Simulation summary

formula; space group; case; method; remark; result; observed
Si2GeN4; P21/m; Se replacing N (SeN) (site 3 of 4), 1/16 substitution; GGA-PBE; -; "net spin moment of the cell 1 μB; largest spin moment on one atom 0.263 μB"; -
CdHgCl4; C2/m; sheet, 2 layers; PBE+D3(BJ); -; "mean distance to the nearest neighbour 2.663 Å; height between the outermost atoms 8.818 Å; mean spacing of the layers 5.876 Å"; -
ordered Zr0.5Ti0.5Si; P21/m; Al replacing Si (AlSi) (next to 2 Si, 3 Ti and 4 Zr), 6.25% Al-doped; r2SCAN meta-GGA; -; density of states within about 0.4 eV of the Fermi level 0.361 states/eV per atom; -
Pd6SiGe2; P-6; -; revPBE; -; density of states within about 0.4 eV of the Fermi level 0.217 states/eV per atom; -
rock-salt rubidium bromide; Fm-3m; (001) face, film thickness 6.8 Å; GGA-PBEsol; -; electron affinity 1.53 eV; -
BiGa3O7; R3m; -; GGA-PBE; -; calculated band gap 0.48 eV; -
ordered Ta0.5Nb0.5P; Pmm2; S replacing P (SP) (next to 2 Nb and 4 Ta), 6.25% S-doped; GGA-PBEsol; -; "lattice constant a 3.284 Å; lattice constant b 3.310 Å; lattice constant c 5.694 Å; mean distance from the doped site to its 6 nearest neighbours 2.519 Å; change in volume per atom -0.243 %"; -
Sn2Na; C2/m; Pb replacing Sn (PbSn) (site 2 of 5), 1/16 substitution; DFT-LDA; doubtful: it includes the strain energy of another functional's geometry; substitution energy 0.15 eV; -
CsCaBr3 (cesium calcium tribromide); P63/mmc; neutral vacant Ca site (VCa), 30-site supercell; r2SCAN meta-GGA; doubtful: the cell's symmetry or starting geometry may have kept it from a lower structure; largest spin moment on one atom 0.218 μB; -
NbScS2Se2; P3m1; As replacing Se (AsSe) (next to 3 Nb), 1/8 substitution; DFT-LDA; -; density of states within about 0.4 eV of the Fermi level 0.581 states/eV per atom; -
SnCd6Sb; P4/mmm; -; revPBE; doubtful; density of states within about 0.4 eV of the Fermi level 0.303 states/eV per atom; -
PbSnCa6O2; Fm-3m; -; GGA-PBE; -; "density 4.338 g/cm³; mean distance to the nearest neighbour 2.629 Å; lattice constant a 9.713 Å; mean distance from Pb to its 12 nearest neighbours 3.434 Å; mean distance from Sn to its 12 nearest neighbours 3.434 Å"; -
MoSnS2Se2; P3m1; -; GGA-PBEsol; -; density of states within about 0.4 eV of the Fermi level 0.258 states/eV per atom; -
LiIO3; P63; neutral Li-on-I antisite, 30-atom cell; PBE+D3(BJ); -; "calculated widest gap near the Fermi level 2.159 eV; calculated gap between filled and empty levels 0.000 eV"; undoped LiIO3 (P63): optical gap 4.0 eV (single crystal, approximate one-photon absorption edge)
Sn2SiGeO8; P1; -; r2SCAN meta-GGA; -; mean distance from Ge to its 4 nearest neighbours 1.743 Å; -
Pt3Se4Te2; P3m1; -; PBE+D3(BJ); -; calculated band gap 0.00 eV; -
Nb (columbium); Im-3m; (111) face, film thickness 12.3 Å; GGA-PBEsol; -; surface energy 2.61 J/m2; Nb (Im-3m): mean surface energy 2.1 J/m² (high temperature, printed temperature unit doubtful)
GaBiS3; -; isolated sheet; RPBE; -; ionization energy 5.97 eV; -
theta-aluminum(III) oxide; C2/m; -; PBEsol+D3; -; calculated band gap 4.29 eV; band gap 7.4 eV (θ)
ordered Sc0.5Al0.5N; R-3m; neutral vacant Al site (VAl), 28-site supercell; GGA-PBE; doubtful; "net spin moment of the cell 0.186 μB; largest spin moment on one atom 0.022 μB"; -
CsCl-type TiFe; -; neutral vacant Fe site (VFe), 32-site supercell; GGA-PBEsol; -; "mean outward shift of the defect site's first shell of neighbours -0.058 Å; largest shift of a host atom 0.058 Å"; -
MoWS2Se2; Cm; isolated sheet, thickness 1 layer; PET-MAD-S 1.6+D3(BJ) (machine-learned potential); -; cleavage energy 0.45 J/m2; -
Al2InAs3; I-4m2; (100) face, film thickness 4.1 Å; HSE06@PBE; -; calculated smallest direct gap 2.453 eV; -
tetragonal SrTiO3; I4/mcm; neutral Ti vacancy, 40-atom cell, from the pure elements; GGA-PBE; doubtful: it includes the strain energy of another functional's geometry; defect formation energy 14.62 eV; -
ZnTlY3As4; P-43m; -; GGA-PBE; -; mean electron mass 0.70 m_e; -
omega-titanium; -; (11-20) face, film thickness 6.9 Å; DFT-LDA; -; density of states within about 0.2 eV of the Fermi level 2.024 states/eV per atom; -
Hg2CdTe3; Imm2; (010) face, film thickness 6.9 Å; AM05; -; calculated smallest direct gap 1.393 eV; -
ordered Ga0.5Al0.5Sb; Cm; Hg replacing Al (HgAl), -1.5% (11-20) epitaxial strain, dopant fraction 1/8; PW91; doubtful; "net spin moment of the cell 0.000 μB; largest spin moment on one atom 0.000 μB"; -
BiFe4Ta4Sb3; P-43m; -; GGA-PBEsol; -; energy of mixing from TaFeSb and TaFeBi in the F-43m structure 3.776 meV/atom; -
Mo2S2SeTe; Pm; isolated sheet, thickness 1 layer; HSE06@PBE; doubtful; electron affinity 3.06 eV; -
D023 hafnium trialuminide; -; (100) face, film thickness 10.0 Å; GGA-PBE; -; surface energy 1.67 J/m2; -
BiMgK; P4/nmm; (100) face, film thickness 9.7 Å; r2SCAN meta-GGA; -; ionization energy 3.53 eV; -